triclinic Gd5ScTeO12 in P1 by HSE06 → formation energy from the elements -3.1 eV per atom
tetragonal TiPdAl5 in P4/mmm by BLYP (remark: doubtful: it includes the strain energy of another functional's geometry) → formation energy from the elements -0.5 eV per atom
monoclinic Rb2NaRhI4Br2 in C2/m by MACE-MPA-0+D3(BJ) (machine-learned potential) → formation energy from the elements -1.3 eV per atom
orthorhombic Ti2TaAl3 in Cmmm by WC (remark: doubtful: it includes the strain energy of another functional's geometry) → formation energy from the elements -0.4 eV per atom